Relaxed structures from a DFT study of Te on S's site at the intrinsic stacking fault on (111) in ZnS (F-43m)

They can include metastable forms and reference structures, such as a clean host or a free molecule. Learned potentials proposed many of the starting structures, and made any amorphous part.

A guest at one site (S95TeZn96), relaxed in r2SCAN:
192
Lattice="11.4345 -6.6017 0 0 13.2034 0 0 0 24.9151" pbc="T T T"
Zn 3.99 -0.102 0.067
Zn 1.906 3.507 0.068
Zn 11.256 6.499 0.068
S 5.729 -3.304 2.332
S 9.532 -3.302 2.328
S 7.632 -0.007 2.332
S 5.714 3.3 2.328
S 9.517 3.297 2.332
S 0.002 6.614 2.332
S 3.809 6.614 2.332
S 7.614 6.594 2.332
S 1.906 9.907 2.328
S 3.846 -0.019 2.385
S 1.906 3.341 2.385
S 11.4 6.582 2.385
Zn 11.433 -4.4 3.11
Zn 5.748 -1.117 3.145
Zn 9.539 -1.101 3.109
Zn 3.813 2.202 3.11
Zn 7.617 2.193 3.109
Zn 11.431 2.211 3.109
Zn 1.906 5.537 3.145
Zn 5.707 5.501 3.109
Zn 9.498 5.484 3.145
Zn 3.816 8.813 3.109
Zn 7.63 8.794 3.109
Zn 1.906 12.102 3.11
S 7.627 -4.404 5.442
S 1.906 -1.1 5.447
S 9.534 -1.101 5.442
S 0 2.201 5.447
S 3.812 2.201 5.447
S 7.62 2.198 5.442
S 5.713 5.501 5.442
S -0.001 8.808 5.442
S 3.813 8.808 5.442
S 5.73 -1.107 5.469
S 1.906 5.516 5.469
S 9.517 5.495 5.469
Zn 9.53 -5.502 6.224
Zn 3.812 -2.199 6.224
Zn 7.636 -2.208 6.229
Zn 1.906 1.101 6.221
Zn 5.716 1.1 6.224
Zn 9.529 1.101 6.215
Zn 0.001 4.401 6.224
Zn 3.811 4.401 6.224
Zn 7.61 4.394 6.229
Zn 1.906 7.718 6.229
Zn 5.717 7.703 6.215
Zn 0 11.005 6.224
S 9.529 1.101 8.548
S 5.717 7.703 8.548
S 9.529 -5.501 8.555
S 3.812 -2.2 8.555
S 7.627 -2.202 8.558
S 1.906 1.101 8.553
S 5.717 1.101 8.555
S 0 4.402 8.555
S 3.812 4.402 8.555
S 7.619 4.399 8.558
S 1.906 7.708 8.558
S 0 11.003 8.555
Zn 5.718 -3.302 9.331
Zn 9.532 -3.302 9.338
Zn 0 0.001 9.333
Zn 3.812 0.001 9.333
Zn 7.625 0.001 9.331
Zn 1.906 3.301 9.333
Zn 5.715 3.3 9.338
Zn 9.528 3.3 9.331
Zn -0.001 6.603 9.331
Zn 3.813 6.603 9.331
Zn 7.622 6.603 9.331
Zn 1.906 9.906 9.338
S 5.717 -3.302 11.667
S 9.528 -3.3 11.672
S 0 0.001 11.668
S 3.812 0.001 11.668
S 7.624 0.002 11.667
S 11.433 0.001 11.667
S 1.906 3.302 11.668
S 5.718 3.302 11.672
S 9.529 3.3 11.666
S 3.813 6.603 11.667
S 7.622 6.604 11.667
S 1.906 9.903 11.672
Zn 9.528 -5.502 12.448
Zn 3.813 -2.2 12.448
Zn 7.62 -2.198 12.446
Zn 1.906 1.101 12.449
Zn 5.718 1.1 12.448
Zn 0 4.403 12.448
Zn 3.811 4.403 12.448
Zn 7.626 4.403 12.446
Zn 11.433 4.401 12.448
Zn 1.906 7.699 12.446
Zn 9.529 1.101 12.452
Zn 5.717 7.703 12.452
S 9.527 -5.5 14.782
S 3.811 -2.202 14.782
S 7.615 -2.195 14.781
S 11.433 -2.199 14.782
S 1.906 1.101 14.783
S 5.719 1.102 14.782
S 9.529 1.101 14.788
S 3.813 4.402 14.782
S 7.631 4.406 14.781
S 1.906 7.694 14.781
S 5.717 7.703 14.789
S 0 11.002 14.782
Zn 9.521 -3.296 15.547
Zn 5.725 3.306 15.547
Zn 1.906 9.894 15.547
Zn 5.715 -3.3 15.565
Zn 3.813 0 15.555
Zn 7.622 0.002 15.565
Zn 1.906 3.304 15.555
Zn 9.531 3.302 15.565
Zn -0.001 6.6 15.565
Zn 3.813 6.6 15.565
Zn 7.624 6.604 15.565
Zn 11.433 6.601 15.555
S 5.713 -3.299 17.898
S 9.511 -3.29 17.875
S -0.001 0 17.885
S 3.813 0 17.885
S 7.62 0.004 17.898
S 1.906 3.303 17.885
S 5.736 3.312 17.875
S 9.533 3.303 17.898
S -0.001 6.598 17.898
S 3.813 6.598 17.898
S 7.626 6.605 17.898
S 1.906 9.882 17.875
Zn 11.414 -4.389 18.629
Zn 3.832 2.213 18.629
Zn 1.906 12.08 18.629
Zn 7.619 -4.398 18.674
Zn 5.715 -1.098 18.674
Zn 9.525 -1.098 18.674
Zn 7.627 2.204 18.674
Zn 1.906 5.499 18.674
Zn 5.722 5.504 18.674
Zn 9.532 5.504 18.674
Zn 0.001 8.798 18.674
Zn 3.811 8.798 18.674
S 7.621 -4.398 21.007
S 11.4 -4.381 20.954
S 5.717 -1.1 21.01
S 9.525 -1.099 21.007
S 3.846 2.221 20.954
S 7.625 2.204 21.007
S 1.906 5.502 21.01
S 5.721 5.503 21.007
S 9.529 5.502 21.01
S 0.001 8.8 21.007
S 3.81 8.8 21.007
S 1.906 12.064 20.954
Zn 1.906 1.101 21.565
Zn 3.815 -2.201 21.787
Zn 7.623 -2.2 21.79
Zn 5.72 1.098 21.787
Zn 9.529 1.101 21.781
Zn 0.001 4.405 21.787
Zn 3.811 4.405 21.787
Zn 7.623 4.402 21.79
Zn 11.431 4.401 21.787
Zn 1.906 7.703 21.79
Zn 5.717 7.703 21.781
Zn 9.526 7.7 21.787
S 7.633 -2.206 24.125
S 11.405 -2.145 24.125
Te 1.906 1.101 24.124
S 5.78 1.099 24.125
S 9.529 1.101 24.116
S 11.402 4.349 24.125
S 7.613 4.396 24.125
S 3.841 4.457 24.125
S 1.906 7.714 24.125
S 5.717 7.703 24.116
S 9.466 7.701 24.125
S 3.845 10.95 24.125
Zn 9.536 -3.304 24.91
Zn 7.66 -0.015 24.912
Zn 11.429 0.04 24.912
Zn 5.71 3.297 24.91
Zn 9.497 3.277 24.912
Zn 3.817 6.642 24.912
Zn 7.586 6.587 24.912
Zn 1.906 9.912 24.91
Zn 5.749 9.879 24.912
